α-quartz SiO2(0001) with a geminal silanol surface concentration of 9.7 × 10¹⁴ cm⁻², C atom (in CH2O; bonded to 2 H and O, and to O of the surface) of reacted HCHO (turned into CH3O2 (with OH from the slab, on Si)), adsorbed at an areal density of 0.70/nm²
functional: HSE06 ΔSCF on r2SCAN+rVV10 geometries
remark: not checked against measurements; other products may be lower
C 1s CLS (reference: C bonded to 2 H and O in HCHO gas): -0.74 eV